First-principles data

hexagonal samarium phosphate (SmPO4) in P6422, at 600 kelvin by DFT-r2SCAN → third-order anharmonic force in classically sampled thermal configurations as a percent of the harmonic force 18, 100 × τ_4ph⁻¹/τ_total⁻¹ for heat-carrying modes 14, wave-like tunneling share of κL in percent 17
Re2SbO6 in C2/c, electrons by r2SCAN + spin-orbit coupling (remark: The undoped crystal's own electrons and holes change the coefficient by 10 μV/K or more up to 10²¹ per cm³ at 300 K, up to 10²¹ at 600 K and up to 10²¹ at 900 K, and the second set's often at heavier doping and lower temperature too. Those values hang on the overlap, and on giving electrons and holes the same relaxation time. r2SCAN can close a real gap. HSE06 gives these bands no gap) → thermoelectric power at 600 K and a carrier density of 1e+18 cm⁻³ -14 μV/K, thermoelectric power at 600 K and a carrier density of 1e+19 cm⁻³ -13 μV/K, thermoelectric power at 600 K and a carrier density of 1e+20 cm⁻³ -13 μV/K, thermoelectric power at 600 K and a carrier density of 1e+21 cm⁻³ -3 μV/K
Cu2ZnSiS4 in Pmn21 by r2SCAN + spin-orbit coupling → Seebeck coefficient at zero doping and 900 K with 1/τ(E) ∝ DOS(E) -982 μV/K
trigonal InSiO3 in P-31m by DFT-r2SCAN (remark: without LO-TO splitting) → top zone-centre optical mode 822 cm-1
CuAu-type InGaAs2 by r2SCAN + spin-orbit coupling (remark: The undoped crystal's own electrons and holes change the coefficient by 10 μV/K or more up to 10¹⁸ per cm³ at 600 K and up to 10¹⁹ at 900 K, and the second set's often at heavier doping and lower temperature too. Those values, of which some even have their sign reversed, hang on the gap, and on giving electrons and holes the same relaxation time. r2SCAN usually makes a gap too narrow. HSE06 gives these bands a gap of 0.59 eV) → σ/τ at zero doping and T = 300 K 0.0035 ×10¹⁸ per Ω m s, σ/τ at zero doping and T = 600 K 0.15 ×10¹⁸ per Ω m s, σ/τ at zero doping and T = 900 K 0.62 ×10¹⁸ per Ω m s
tetragonal Ru4Al3B2 (ruthenium aluminum boride) in P4/mmm, p-type conduction by r2SCAN + spin-orbit coupling (remark: The undoped crystal's own electrons and holes change the coefficient by 10 μV/K or more up to 10²¹ per cm³ at 300 K, up to 10²¹ at 600 K and up to 10²¹ at 900 K, and the second set's often at heavier doping and lower temperature too. Those values hang on the overlap, and on giving electrons and holes the same relaxation time. r2SCAN can close a real gap. HSE06 gives these bands no gap) → thermoelectric power at 300 K and a carrier density of 1e+18 cm⁻³ 0 μV/K, thermoelectric power at 300 K and a carrier density of 1e+19 cm⁻³ 0 μV/K, thermoelectric power at 300 K and a carrier density of 1e+20 cm⁻³ 0 μV/K, thermoelectric power at 300 K and a carrier density of 1e+21 cm⁻³ 0 μV/K
SrAu2 in Imma by DFT-r2SCAN → ωp (E ∥ a) 5.2 eV, plasma energy ħω_p in the b direction 3.9 eV, ħω_p,c 4.9 eV
monoclinic Mg2ZnS3 (magnesium zinc sulfide) in Cc by DFT-r2SCAN (remark: signs depend on the cell's orientation) → SHG tensor component d33 -4.07 pm/V, SHG tensor component d12 -2.64 pm/V, SHG tensor component d11 2.54 pm/V, SHG tensor component d32 1.95 pm/V, SHG tensor component d31 1.66 pm/V, SHG tensor component d13 -0.02 pm/V